When MoF6 adsorbed on amorphous HfO2 with 6.7 OH per 100 Å² of surface (surface cell area 1.19 nm², p = 10 Pa) is calculated with transition-state theory on HSE06-D3(BJ)//r²SCAN+rVV10 (remark: not checked against measurements; includes a rearrangement of the surface; one patch of a glass that a learned potential made), the log10 of the equilibrium fractional coverage by the intact molecule at 250 °C, ignoring reactions is 0.0.

We ran LAK on r²SCAN geometries on a Zn atom (neighbours O at 1.90, 1.93, 2.02 and 2.09 Å; nearest metal Zn at 2.88 Å; 2.78 Å from the defect) at interstitial H (charge 0; as H on metal; nearest metals Zn at 1.8 Å, Ga at 2.7 Å, Zn at 2.8 Å, Ga at 3.1 Å and Ga at 3.2 Å) in non-crystalline InGaZnO4 formed by cooling at 3 kelvin per picosecond (remark: a learned potential made the glass; the isotropic part lacks core polarization; this form is never the stable one in HSE06) and found that its A_iso(⁶⁷Zn) is -5.4 MHz, its smallest-magnitude ⁶⁷Zn A-tensor principal component is -4.6 MHz, its intermediate-magnitude principal value of the ⁶⁷Zn hyperfine tensor is -5.6 MHz and its principal ⁶⁷Zn HFCC (largest in magnitude) is -6.0 MHz.

We ran RPBE//rev-vdW-DF2 on SiBr2Cl adsorbed on Si-terminated C54-TiSi2(111) (remark: the same calculation in rev-vdW-DF2 missed its lab check) and found that its formation energy relative to HCl(g), SiH4(g), HBr(g) and H2(g) is -2.13 eV.

We ran r²SCAN-D4/SMD//B3LYP-D4 with 12 explicit outer waters on ligand substitution in water ([Au(H2O)2]⁺ + C2H8N2 ⇄ [Au(C2H9N2)(OH)]⁺ + H2O) (ligand, in any protonation state: ethylenediamine) (remark: the same calculation in ωB97M-V/SMD missed its lab check; the method's mean absolute error on like measurements is 1.9 log units; a structure keeps a stray imaginary mode) and found that its log10 of the complex formation constant at 25 °C is 16.2.